First-principles data

Crystal; Space group; Case; Theory; Remark; Result
tetragonal ZnAl; P4/nmm, No. 129; neutral Zn-on-Al antisite, 32-atom supercell; HSE06 hybrid DFT; doubtful; density of electronic states g(E) within roughly 0.4 eV on either side of the Fermi level 0.297 states/eV per atom
MgGa3; Pm-3m; neutral Mg vacancy, 32-atom cell; HSE06 hybrid DFT; doubtful; density of electronic states g(E) within roughly 0.4 eV on either side of the Fermi level 0.346 states/eV per atom
epsilon-Fe3Ge; -; Pb-for-Ge substitution, 16.7% Pb doping; HISS; doubtful: the cell isn't fully relaxed; "density of electronic states g(E) within roughly 0.4 eV on either side of the Fermi level 0.286 states/eV per atom; spin polarization P close to the Fermi level -28.86 %; net spin magnetization integrated over the cell 54.09 Bohr magnetons; max. atomic spin moment m_s 3.212 Bohr magnetons"
monoclinic Ti8C6SbAs; P2/m, No. 10; -; GGA-PBEsol; -; "density of electronic states g(E) within roughly 0.4 eV on either side of the Fermi level 0.537 states/eV per atom; mixing enthalpy with respect to R-3m Ti4C3As and R-3m Ti4C3Sb 7.980 meV atom⁻¹"
rock-salt ScSe; Fm-3m; Re substituting for Sc, 25% Re; HSE06 hybrid DFT; -; density of electronic states g(E) within roughly 0.4 eV on either side of the Fermi level 0.458 states/eV per atom
rhombohedral Ca2PdAl3; R-3m, No. 166; In-for-Al substitution, substituted fraction x = 1/12; HSE06 hybrid DFT; -; density of electronic states g(E) within roughly 0.4 eV on either side of the Fermi level 0.395 states/eV per atom
PdPtGe; P63mc; As substituting for Ge, 1 in 12; r2SCAN meta-GGA; -; density of electronic states g(E) within roughly 0.4 eV on either side of the Fermi level 0.329 states/eV per atom
triclinic Cu2C3S3; P-1, No. 2; -; WC; -; density of electronic states g(E) within roughly 0.4 eV on either side of the Fermi level 0.232 states/eV per atom
Mg3Pd12Ga; P4/mmm; -; r2SCAN meta-GGA; -; density of electronic states g(E) within roughly 0.4 eV on either side of the Fermi level 0.785 states/eV per atom
monoclinic Sr2Ca2Au; C2/m, No. 12; neutral Ca vacancy (site 2 of 2), 30-atom supercell; r2SCAN meta-GGA; doubtful: a label or description may not fit the structure that was computed; density of electronic states g(E) within roughly 0.4 eV on either side of the Fermi level 0.947 states/eV per atom
rhombohedral BaCu4As2; R-3m, No. 166; S-for-As substitution, substituted fraction x = 1/8; BEEF-vdW; -; density of electronic states g(E) within roughly 0.4 eV on either side of the Fermi level 0.262 states/eV per atom
cubic NbW2; Fd-3m, No. 227; Na-for-Nb substitution, substituted fraction x = 1/8; WC; -; density of electronic states g(E) within roughly 0.4 eV on either side of the Fermi level 0.728 states/eV per atom
monoclinic Mg8YAg4; C2/m, No. 12; neutral Ag vacancy, 26-atom supercell; GGA-PBEsol; -; density of electronic states g(E) within roughly 0.4 eV on either side of the Fermi level 0.529 states/eV per atom
monoclinic NbMo5; C2/m, No. 12; neutral Mo-on-Nb antisite, 36-atom supercell; r2SCAN meta-GGA; -; density of electronic states g(E) within roughly 0.4 eV on either side of the Fermi level 0.538 states/eV per atom
trigonal Ta2WVS8; P3m1, No. 156; -; HSE06+D3(BJ); -; "density of electronic states g(E) within roughly 0.4 eV on either side of the Fermi level 0.300 states/eV per atom; spin polarization P close to the Fermi level 6.66 %; max. atomic spin moment m_s 1.200 Bohr magnetons"
hexagonal ZnPbTi4N2; P-6m2, No. 187; In-for-Ti substitution (site 2 of 2), substituted fraction x = 1/16; DFT-LDA; -; density of electronic states g(E) within roughly 0.4 eV on either side of the Fermi level 0.574 states/eV per atom
L12 CrPt3; -; Pd-for-Pt substitution, substituted fraction x = 1/24; HSE06 hybrid DFT; -; "density of electronic states g(E) within roughly 0.4 eV on either side of the Fermi level 0.702 states/eV per atom; spin polarization P close to the Fermi level 20.80 %; net spin magnetization integrated over the cell 28.44 Bohr magnetons; max. atomic spin moment m_s 3.419 Bohr magnetons"
TiMo3S2Te6; P3m1; neutral S vacancy (site 1 of 2), 36-atom cell; HSE06 hybrid DFT; -; density of electronic states g(E) within roughly 0.4 eV on either side of the Fermi level 0.245 states/eV per atom
monoclinic Ti2PdPt; C2/m, No. 12; -; MS2; -; density of electronic states g(E) within roughly 0.4 eV on either side of the Fermi level 1.002 states/eV per atom
cubic Hf4Ru7Ge6; Im-3m, No. 229; -; LAK; doubtful: the average over energy may be far from the value at the Fermi level itself, and can even change the other way; density of electronic states g(E) within roughly 0.4 eV on either side of the Fermi level 0.401 states/eV per atom
trigonal ZrIrP; P31m, No. 157; Ru-for-Ir substitution, substituted fraction x = 1/9; HSEsol; -; density of electronic states g(E) within roughly 0.4 eV on either side of the Fermi level 0.368 states/eV per atom
tetragonal Y2FeAl4Ge2; I4/mmm, No. 139; neutral Ge-on-Al antisite, 36-atom supercell; r2SCAN meta-GGA; -; density of electronic states g(E) within roughly 0.4 eV on either side of the Fermi level 0.332 states/eV per atom
orthorhombic SrCaGaSi; Amm2, No. 38; neutral Si-on-Ga antisite, 28-atom supercell; N12; -; density of electronic states g(E) within roughly 0.4 eV on either side of the Fermi level 0.464 states/eV per atom
tetragonal MgIr4Zn2Ga; P4/mmm, No. 123; neutral Zn vacancy (site 2 of 2), 32-atom supercell; GGA-PBEsol; -; density of electronic states g(E) within roughly 0.4 eV on either side of the Fermi level 0.739 states/eV per atom
monoclinic Y4BiAs2Se; P2/m, No. 10; Lu-for-Y substitution (next to 3 As, 2 Bi and 1 Se), substituted fraction x = 1/16; rev-vdW-DF2; -; density of electronic states g(E) within roughly 0.4 eV on either side of the Fermi level 0.274 states/eV per atom
orthorhombic Pd5Cu3; Cmmm, No. 65; -; HSE03; -; density of electronic states g(E) within roughly 0.4 eV on either side of the Fermi level 0.558 states/eV per atom
hexagonal Nb3S4; P63/m, No. 176; Br-for-S substitution (6-fold site), 4.17% Br doping; r2SCAN meta-GGA; -; density of electronic states g(E) within roughly 0.4 eV on either side of the Fermi level 0.413 states/eV per atom
trigonal Ti2CuAl3; P3m1, No. 156; Pt-for-Cu substitution, substituted fraction x = 1/4; r2SCAN meta-GGA; -; density of electronic states g(E) within roughly 0.4 eV on either side of the Fermi level 0.682 states/eV per atom
hexagonal Hf4ZnN2S; P-6m2, No. 187; Se-for-N substitution, substituted fraction x = 1/8; r2SCAN+rVV10; -; density of electronic states g(E) within roughly 0.4 eV on either side of the Fermi level 0.329 states/eV per atom
YAuIn; P31m; -; MS-B86bl; -; density of electronic states g(E) within roughly 0.4 eV on either side of the Fermi level 0.415 states/eV per atom
ScNi4Zn; F-43m; -; HSE12; -; density of electronic states g(E) within roughly 0.4 eV on either side of the Fermi level 0.372 states/eV per atom
tetragonal MgY2Ag5; I4/mmm, No. 139; Gd-for-Y substitution, substituted fraction x = 1/8; GGA-PBEsol; -; "density of electronic states g(E) within roughly 0.4 eV on either side of the Fermi level 0.634 states/eV per atom; spin polarization P close to the Fermi level -9.39 %; net spin magnetization integrated over the cell 7.204 Bohr magnetons; max. atomic spin moment m_s 7.049 Bohr magnetons"